crystal & system & method & remark & O 1s BE shift (initial state only) vs. mean O BE of the defect-free film [eV] & ΔE_B(O 1s, initial state) with respect to the same site in the defect-free cell [eV] \\
\hline
reduced-density amorphous InGaZnO4 (ρ = 4.75 g cm⁻³) & O atom (bonded to 1 Ga and 3 Zn; 3.02 Å from the defect) at interstitial H (charge -1; as H on metal; nearest metals Ga at 1.6 Å, Zn at 2.1 Å, Ga at 3.2 Å, Zn at 3.4 Å and In at 3.7 Å) & DFT-r2SCAN & not checked against measurements; a learned potential made the glass; usually not the lowest form at this charge; without the cell's charged background, about 0.2 eV higher per unit of positive charge; with the core hole its sign may differ & -0.60 & -0.09 \\